DFT results

compound, symmetry, case, method, remark, result
zinc-blende SiGe, F-43m, "vacancy of Ge next to interstitial F, an ordered alloy, charge -2, spin 1/2, about Cs symmetry, nucleus: Ge with 3 Si at 2.39 to 2.45 Å, with the most spin, mean of 2 alike", HSE06, the isotropic part lacks core polarization, ⁷³Ge hyperfine principal value A_1 (ordered by increasing magnitude) -207 MHz; ⁷³Ge A-tensor principal component (second largest in magnitude) -208 MHz; principal component of A(⁷³Ge) with the largest absolute value -236 MHz
SiGe (F-43m) with B replacing 1.56% of the Ge atoms (3.7×10²⁰ cm⁻³), -, "ordered alloy, periodic dopants in charge state q = 0, undoped lattice parameters from r2SCAN, w/o SOC", LAK on r2SCAN geometries, not checked against measurements, penetration of the Fermi level into the valence band of the impurity-free host with as many holes in a uniform negative background 0.187 eV
elementary step SiH₃CH₃* + * → SiH₂CH₃* + H* on tetragonal MoSi₂(112) with Si termination, -, -, rev-vdW-DF2, -, "breaking Si-H bond distance at the TS 1.69 angstrom; magnitude of the imaginary vibrational wavenumber at the saddle point, slab kept rigid 217 cm-1; net charge on the adsorbate at the saddle point (Bader partitioning) -0.23 e; E_ZPE(TS) − E_ZPE(IS) -0.08 eV"
3-atom Sb cluster on the Mo(110) surface, -, unreacted with the surface, r2SCAN+rVV10, this method missed its lab check, energy of the heaped or upright form less the flat-lying form 3.02 eV